Computed values

compound & space group & case & theory & result & experiment \\
\hline
TaNbN$_{2}$ (tantalum niobium nitride) & P$\bar{6}$ & - & PET-OMAD-S (machine-learned potential) & G$_{VRH}$ 161.5 GPa; Young's modulus (Voigt–Reuss–Hill average) 407.6 GPa; elastic stiffness c11 458.7 GPa; elastic stiffness c12 210.2 GPa; elastic stiffness c13 156.8 GPa; elastic stiffness c33 612.9 GPa & - \\
IrPtAu$_{2}$ intermetallic & P$\bar{6}$m2 & - & MACE-MPA-0 (machine-learned potential) & G$_{VRH}$ 41.79 GPa; Young's modulus (Voigt–Reuss–Hill average) 117.0 GPa; elastic stiffness c11 329.1 GPa; elastic stiffness c12 189.4 GPa; elastic stiffness c13 124.6 GPa; elastic stiffness c33 250.0 GPa & - \\
AlB$_{2}$ (aluminum diboride) & P6/mmm & on the lattice of MgB2 & PET-OMAD-S (machine-learned potential) & G$_{VRH}$ 58.44 GPa; Young's modulus (Voigt–Reuss–Hill average) 151.2 GPa; elastic stiffness c11 449.8 GPa; elastic stiffness c12 42.33 GPa; elastic stiffness c13 -11.77 GPa; elastic stiffness c33 233.6 GPa & unstrained AlB2 (P6/mmm): Young's modulus = 412 GPa \\
KMg$_{2}$Ga intermetallic & F$\bar{4}$3m & - & PET-MAD-S 1.6 (machine-learned potential) & G$_{VRH}$ 3.80 GPa; Young's modulus (Voigt–Reuss–Hill average) 10.81 GPa; elastic stiffness c11 28.64 GPa; elastic stiffness c12 21.32 GPa; elastic stiffness c44 3.89 GPa; Hill-averaged Poisson ratio 0.424 & - \\
CdHgSeTe & P3m1 & - & r2SCAN & G$_{VRH}$ 12.69 GPa; Young's modulus (Voigt–Reuss–Hill average) 34.76 GPa; elastic stiffness c11 63.71 GPa; elastic stiffness c12 39.56 GPa; elastic stiffness c13 30.13 GPa; elastic stiffness c33 71.02 GPa & - \\
PbTiO2Se & P4/mmm & on the lattice of PbTiO2S & MACE-MPA-0 (machine-learned potential) & G$_{VRH}$ 58.84 GPa; Young's modulus (Voigt–Reuss–Hill average) 154.2 GPa; elastic stiffness c11 268.8 GPa; elastic stiffness c12 136.3 GPa; elastic stiffness c13 50.74 GPa; elastic stiffness c33 227.3 GPa & - \\
YSc$_{2}$N$_{3}$ (yttrium scandium nitride) & P$\bar{3}$m1 & - & PET-OMat-S (machine-learned potential) & G$_{VRH}$ 133.8 GPa; Young's modulus (Voigt–Reuss–Hill average) 320.8 GPa; elastic stiffness c11 355.8 GPa; elastic stiffness c12 92.82 GPa; elastic stiffness c13 80.77 GPa; elastic stiffness c33 373.5 GPa & - \\
PdPt$_{2}$Ni$_{9}$ intermetallic & P4/mmm & - & PET-OMat-S (machine-learned potential) & G$_{VRH}$ 86.05 GPa; Young's modulus (Voigt–Reuss–Hill average) 225.8 GPa; elastic stiffness c11 274.8 GPa; elastic stiffness c12 162.3 GPa; elastic stiffness c13 162.7 GPa; elastic stiffness c33 273.2 GPa & - \\
BaPt2 & Fd-3m & - & MACE-MPA-0 (machine-learned potential) & G$_{VRH}$ 36.42 GPa; Young's modulus (Voigt–Reuss–Hill average) 96.83 GPa; elastic stiffness c11 131.8 GPa; elastic stiffness c12 76.01 GPa; elastic stiffness c44 43.53 GPa; Hill-averaged Poisson ratio 0.329 & - \\
zinc-blende cadmium telluride & - & - & LDA & G$_{VRH}$ 15.01 GPa; Young's modulus (Voigt–Reuss–Hill average) 40.63 GPa; elastic stiffness c11 58.27 GPa; elastic stiffness c12 40.01 GPa; elastic stiffness c44 20.96 GPa & shear modulus = 13.9 GPa (polycrystal), Young's modulus = 38.4 GPa, C11 = 53.51 GPa (zincblende, 298 K), C12 = 37.4 GPa (zinc blende, 298 K), C44 = 19.5 GPa \\
Mo2SSe2Te & Pm & - & PET-OMat-S+D3(BJ) (machine-learned potential) & G$_{VRH}$ 35.17 GPa; Young's modulus (Voigt–Reuss–Hill average) 87.59 GPa; Hill-averaged Poisson ratio 0.245 & - \\
SnSi$_{4}$ (tin silicide) & C2/m & on the lattice of GeSi4 & PET-OMat-S (machine-learned potential) & G$_{VRH}$ 45.51 GPa; Young's modulus (Voigt–Reuss–Hill average) 119.4 GPa; Hill-averaged Poisson ratio 0.312; longitudinal sound velocity v$_{l}$ (polycrystalline) 6.750 km s⁻¹; speed of sound (shear waves, polycrystal) 3.528 km s⁻¹; θ$_{D}$ from elastic constants 426.0 K & - \\